| formula | symmetry | theory | formation energy [eV per atom] |
|---|---|---|---|
| HfSi₂C₃ | P3m1 | RPA@r2SCAN | -0.13 |
| Na2SiS3 | Cmc21 | MACE-MPA-0 (machine-learned potential) | -1.01 |